Mg5Zn4 (I4/mmm), (100) surface, 8.7 Å film by LDA → E_vac − EF 3.50 eV
PdPtFe3Mn (110) (Pmm2), 6.4 Å thick layer by PBEsol → E_vac − EF 4.93 eV
Hf2PtGa2 (C2/m), (100) surface, 9.0 Å film by SG4 → E_vac − EF 4.13 eV
AlMoSb, (100)-oriented film, with a thickness of about 9 Å by r2SCAN → E_vac − EF 4.43 eV
Mg2Pd3Zn (P4/mmm), (110) surface, 4.2 Å film by r2SCAN → E_vac − EF 4.08 eV
SrAuAs (P63/mmc), (11-20) surface, 11.1 Å film by PBEsol → E_vac − EF 3.79 eV
Zn2Ti3O (001) (P4132), 6.7 Å thick layer by r2SCAN → E_vac − EF 3.72 eV
Cu2Ag3Co (100) (C2/m), 8.2 Å thick layer by PBEsol → E_vac − EF 4.47 eV
Hf4NbZn5 (P4/mmm), (101) surface, 13.0 Å film by r2SCAN+SOC → E_vac − EF 4.03 eV
Ni2La3Si3 (110) (Cmcm), 7.6 Å thick layer by PBEsol → E_vac − EF 3.11 eV
Y3ScIn4 (P4/mmm), (110) surface, 10.3 Å film by AM05 → E_vac − EF 3.12 eV
MoCS (010) (Cmc21), 20.2 Å thick layer by r2SCAN → E_vac − EF 4.83 eV
V2TaHfS8 (P2/m), 2D form, 1 ML by HSE06+D3(BJ) (remark: doubtful: this k-mesh is coarse for a metal) → E_vac − EF 6.24 eV
Sn4Zn (010) (Ccce), 11.8 Å thick layer by PBEsol → E_vac − EF 3.90 eV
Bi2AuSr, (100)-oriented film, approximately 7 Å thick, indexed in the ordered unit cell, with Ca on the outermost Sr sites by BEEF-vdW → E_vac − EF 3.90 eV
Pd3Pt2Fe4 (100) (C2/m), 16.0 Å thick layer by PBEsol → E_vac − EF 4.68 eV
Rh3Ir4Fe (010) (C2/m), 6.7 Å thick layer by optB88-vdW → E_vac − EF 4.57 eV
In2La3Ge (10-10) (P-3m1), 14.0 Å thick layer by r2SCAN → E_vac − EF 3.05 eV
InAg5Au4 (100) (C2/m), 7.2 Å thick layer by PBEsol → E_vac − EF 4.47 eV
VZrSe4 (P2/m), 2D form, 2 monolayers by rVV10 → E_vac − EF 5.61 eV
AlNiPtCo (11-20) (R3m), 6.7 Å thick layer by r2SCAN (remark: doubtful) → E_vac − EF 4.68 eV
Pd8SbSe2 (100) (C2/m), 20.9 Å thick layer by HISS (remark: doubtful: the k-mesh, or the interpolation on it, may be too coarse) → E_vac − EF 4.99 eV
CuZn2Al (I4/mmm), (100) surface, 5.6 Å film by r2SCAN+D4 → E_vac − EF 4.51 eV
AgRhMg6 (100) (I4/mmm), 4.6 Å thick layer by HSE06 → E_vac − EF 3.55 eV